{"compound": "α-cristobalite SiO2(101) with 4.9 Q³ silanols/nm²", "system": "O atom (in C9H17N2O3Zr; bonded to H and O; donating an H bond to O) of the adsorbed product of the step O-Zr(C5H5)(NMe2)2* + O3 → O-Zr(C5H5)(NMe2)(NMeCH2-OOOH)* (earlier: ZrCp(NMe2)3 binds at O-H and loses NMe2 as HNMe2), coverage 0.61 per nm²", "method": "r2SCAN ΔSCF on r2SCAN+rVV10 geometries", "remark": "not checked against measurements; the product may have lower forms", "oxygen 1s binding energy shift excluding final-state relaxation (measured from O bonded to one neighbouring O in O3 vapour) [eV]": -1.22}
{"compound": "heavily doped GaAs (F-43m) with 1.56% substitution of As by Sb ([Sb] = 3.4×10²⁰ cm⁻³)", "system": "periodic array of neutral dopants, at the undoped r2SCAN lattice, no spin-orbit coupling", "method": "r²SCAN", "remark": "the same calculation in HSE06 missed its lab check", "calculated doping-induced band gap change between the host-like band edges [eV]": -0.004}
{"compound": "indium phosphide", "space_group": "F-43m, no. 216", "system": "Si_P at the P core of the 90° Shockley partial dislocation, Burgers vector 1/6⟨112⟩, line along ⟨110⟩, glide plane (111), core structure: glide set, with the double-period reconstruction, one defect per 16.7 Å of line", "method": "r²SCAN", "remark": "this method missed its lab check in Si; includes the potential of a charged line, which depends on the cell", "segregation energy to the dislocation for charge state -1, sign chosen so that positive means attraction [eV]": 1.08}
{"compound": "ZrCl4/fluorinated anatase-TiO2(001), 4.7 nm⁻² terminal F", "system": "coverage 0.78 per nm², intact", "method": "ωB97M-V//r2SCAN+rVV10", "remark": "not checked against measurements; the real surface's reconstruction is left out", "adsorbate binding energy E_b (more negative = stronger binding) [eV]": -2.32}
{"compound": "amorphous In-Ga-Zn oxide (In:Ga:Zn = 4:2:3)", "system": "O atom (bonded to 3 In; to 3 In and 1 Zn without the defect; 2.54 Å from the defect) at an O vacancy with one H 2.2 Å away (charge -1; as H on metal; the missing O was bonded to 1 In, 1 Ga and 2 Zn; the metals nearest to the vacant site are Zn at 1.4 Å, Ga at 1.5 Å, Zn at 2.0 Å, In at 2.4 Å and Zn at 3.4 Å)", "method": "HSE06 on r2SCAN geometries", "remark": "such values missed their lab check; a learned potential made the glass; it may ionize in a larger cell; metals trap two of the electrons, and in HSE06 such forms are almost never as stable as charge +1", "¹⁷O QCC (C_Q) [MHz]": 4.13}
{"compound": "hexagonal boron nitride", "system": "carbon-for-boron substitution paired with nitrogen on the boron site (C_{B}–N_{B}), at the measured lattice, charge 0, spin 1/2, about C1 symmetry, nucleus: C with 3 N at 1.28 to 1.42 Å, part of the defect, 2.89 Å from the atom with the most spin", "method": "r2SCAN on HSE06 geometries", "net spin within the atom's Voronoi cell [electrons]": 0.038}
{"compound": "MgZn7Se8", "space_group": "F-43m", "system": "interstitial O, an ordered alloy, with the pure elements as reservoirs", "method": "HSE", "remark": "a lower state may be missing; not checked against measurements", "defect formation energy E^f for a mid-gap Fermi level [eV]": -0.02, "most stable charge state with the Fermi level at midgap [e]": 0.00, "formation energy at the VBM for charge state 0 [eV]": -0.02, "formation energy at the VBM for charge state -2 [eV]": 3.44}
{"compound": "reaction of Si(OSiH3)F2–OSiH3 (model compound for SiO2) with H3PO4 and the H3O⁺ ion that cleaves the Si–O linkage in water", "system": "3 further explicit waters, etchant at 1 mol/L, its parts already together, associative path", "method": "ωB97M-V/C-PCM//B3LYP-D4", "remark": "this method missed its lab check", "free energy of the product complex with respect to the isolated reactants at 25 °C [kJ/mol]": 56.5}
{"compound": "In-Ga-Zn oxide (amorphous, 1:3:6 metal atomic ratio)", "system": "O atom (bonded to 1 Ga and 3 Zn; 3.25 Å from the defect) at interstitial H (charge -1; as a hydroxyl; nearest metals Ga at 2.5 Å, Zn at 2.7 Å, Ga at 2.8 Å, Zn at 2.9 Å and In at 2.9 Å)", "method": "LAK on r2SCAN geometries", "remark": "such values missed their lab check; a learned potential made the glass; metals trap two of the electrons, and in HSE06 such forms are almost never as stable as charge +1; includes a lasting rearrangement of the glass", "¹⁷O QCC (C_Q) [MHz]": -2.78}
{"compound": "a shorted capacitor of wurtzite Al0.67Sc0.33N (0001) between Mo(110) electrodes", "system": "8 cation planes thick, ordered alloy with zigzag chains of the rarer cation, bcc Mo strained to fit the film, abrupt single-domain model, with Hf in place of all the outermost cations at its top interface, polarized toward the top interface, planes counted from the interface that the polarization points away from", "method": "r2SCAN+rVV10", "remark": "not checked against measurements", "layer-averaged cation Bader charge (cation layer 7) [e]": 2.23, "layer-averaged cation Bader charge (cation layer 8) [e]": 1.81}
{"compound": "sphalerite (zinc sulfide)", "system": "titanium-for-zinc substitution (Ti_{Zn}), net spin 0 μB at charge +2 and 1 μB at charge +1", "method": "HSE", "remark": "such values missed their lab check", "PL band width W(0 K) for electron capture by the +2 state [eV]": 0.30}
{"compound": "antiferrodistortive strontium titanate", "system": "ruthenium-for-titanium substitution (Ru_{Ti}), charge 0, spin 1, about C1 symmetry, nucleus: Ti with 6 O at 1.87 to 2.04 Å, 3.92 Å from the atom with the most spin", "method": "HSE", "remark": "hardly checked against measurements for such a metal; some of the distortion may be the host's own", "principal titanium-47 hyperfine parameter closest to zero [MHz]": 0.81, "⁴⁷Ti principal hyperfine coupling constant (intermediate in magnitude) [MHz]": 0.92, "⁴⁷Ti hyperfine matrix eigenvalue with the largest absolute value [MHz]": 0.96, "core contribution to A_iso(⁴⁷Ti) [MHz]": 0.14}
{"compound": "gallium phosphide", "system": "palladium-for-gallium substitution (Pd_{Ga}), net spin 2 μB at charge +1 and 3 μB at charge 0", "method": "DD-r2SCAN", "remark": "the spin is unsure", "charge-state transition level (+/0) referenced to the VBM [eV]": 0.20, "charge-state transition level (+/0) under the CBM [eV]": 2.15}
{"compound": "Ta replacing Si at the Σ11 (113)[1-10] STGB in fluorite-structure NiSi2", "system": "one solute atom per 0.72 nm²", "method": "r²SCAN", "remark": "not checked against measurements; the cut leaves faces that lie above the crystal's plain ones", "Rice-Wang ΔW_sep per solute, no solute migration to a better surface site after cleavage (< 0 embrittling) [eV]": 2.31, "change in ideal work of separation per area, solute remaining where cleavage leaves it [J/m²]": 0.51, "free-surface segregation energy from its most stable form, off the lattice sites beside an empty Si site, in bulk NiSi2 (negative if bound) (solute left where the cleavage finds it) [eV]": 0.73}
{"compound": "aluminum nitride", "system": "boron-for-aluminum substitution paired with a scandium-for-aluminum substitution (B_{Al}–Sc_{Al}), charge +1, spin 1/2, about Cs symmetry, nucleus: Al with 4 N at 1.86 to 1.89 Å, 1.89 Å from the atom with the most spin, mean of 2 alike", "method": "DD-PBE0 on HSE06 geometries", "remark": "the isotropic part lacks core polarization", "a_iso(²⁷Al) [MHz]": -26.7, "axial part b of the aluminum-27 hyperfine interaction (A∥ = A_iso + 2b) [MHz]": 1.36}
{"compound": "bilayer of GaSe-type Ga2SSe (S-Ga-Ga-Se from the bottom) on GaSe-type Ga2SSe (Se-Ga-Ga-S from the bottom) in AbbA AbbA stacking", "system": "sites lettered from the bottom, anions in capitals", "method": "optB86b-vdW", "remark": "not checked against measurements; sensitive to the choice of valence shells", "total energy minus that of the AbbA BccB stacking sequence [meV per unit cell]": 72.75, "vertical distance between the nearest atomic planes of adjacent layers [Å]": 3.746}